Computed values

[r²SCAN+U] CeP2O7 (Pa-3): shear modulus = 29 GPa, Young's modulus = 78 GPa
[r²SCAN] PtSnSi (F-43m, cubic): shear modulus = 19 GPa, Young's modulus = 55 GPa
[r²SCAN] Cu6AuGa3Al4O14 (R3): shear modulus = 79 GPa, Young's modulus = 207 GPa
[r²SCAN] HoCoGa5 (P4/mmm, tetragonal): shear modulus = 62 GPa, Young's modulus = 154 GPa
[r²SCAN+D4] Ga2Cr7Te16 (R-3m): shear modulus = 13 GPa, Young's modulus = 36 GPa
[r²SCAN] Ti5Pt2AuC4 (P-3m1, trigonal): shear modulus = 105 GPa, Young's modulus = 272 GPa
[r²SCAN] ZrMnSi (P-62m, hexagonal): shear modulus = 88 GPa, Young's modulus = 215 GPa
[r²SCAN] YTaC2 (Pnma, orthorhombic): shear modulus = 106 GPa, Young's modulus = 268 GPa
[r²SCAN] NaNi2SbTe2 (P63/mmc, hexagonal): shear modulus = 29 GPa, Young's modulus = 75 GPa
[r²SCAN+U] LiGd7Cu15TaO32 (P1, triclinic): shear modulus = 69 GPa, Young's modulus = 182 GPa
[r²SCAN+rVV10] Sc5Zr3N8 (R-3m, rhombohedral): shear modulus = 179 GPa, Young's modulus = 428 GPa
[r²SCAN+rVV10] Al2VTe4 (Cmmm, orthorhombic): shear modulus = 25 GPa, Young's modulus = 66 GPa
[r²SCAN] Rh5Pt2 (R-3m): shear modulus = 117 GPa, Young's modulus = 309 GPa
[r²SCAN+rVV10] RbDyTe2 (R-3m, rhombohedral): shear modulus = 20 GPa, Young's modulus = 49 GPa
[r²SCAN] Sc3Hf6Co8 (I4/mmm, tetragonal): shear modulus = 78 GPa, Young's modulus = 190 GPa
[r²SCAN] TiTa3Re4 (R-3m, rhombohedral): shear modulus = 136 GPa, Young's modulus = 352 GPa
[r²SCAN] face-centered cubic zirconium: shear modulus = 33 GPa, Young's modulus = 88 GPa; vs experiment: Zr (hcp, P63/mmc): shear modulus = 35 GPa, Young's modulus = 96 GPa
[r²SCAN] Ti7RuRh5Hg2 (I4mm): shear modulus = 48 GPa, Young's modulus = 130 GPa
[r²SCAN] MgZn7Sc4Ti8Ta4O40 (P2, monoclinic): shear modulus = 64 GPa, Young's modulus = 172 GPa
[r²SCAN] Nb3Zn (P4/nmm, tetragonal): shear modulus = 19 GPa, Young's modulus = 56 GPa
[r²SCAN] In8W7Se14S8 (P-6): shear modulus = 14 GPa, Young's modulus = 35 GPa
[r²SCAN+U] Zn2Fe7O12 (I41/amd, tetragonal): shear modulus = 71 GPa, Young's modulus = 189 GPa
[r²SCAN] Li2SrSn2Te4 (R-3m, rhombohedral): shear modulus = 21 GPa, Young's modulus = 52 GPa
[r²SCAN] Ti6Al4Bi (P4/nmm): shear modulus = 46 GPa, Young's modulus = 122 GPa